| Formula | Space group | Method | Remark | Result |
|---|---|---|---|---|
| AgInGeO4 | No. 82 | r²SCAN | - | heat of formation -1.36 eV atom⁻¹ |
| KNaThBr6 | No. 163 | r2SCAN+rVV10 | - | basal-plane hole effective mass 22 m_e; effective hole mass along the crystallographic c axis 4.7 m_e |
| La3MgO | No. 221 | r2SCAN+rVV10 | metallic, and in good metals electrons carry most of the heat | electronic thermal conductivity at 300 K from the Wiedemann–Franz law (r2SCAN) 28 W/(m·K); ratio of bulk modulus to shear modulus 1.73; longitudinal speed of sound 4.32 km/s; transverse sound velocity 2.47 km/s; vm 2.74 km/s; Debye characteristic temperature 274 K; glass limit of κ_lat 0.58 W/(m·K) |
| Nb12IrIn3 | No. 47 | r²SCAN | - | heat of formation -0.17 eV atom⁻¹ |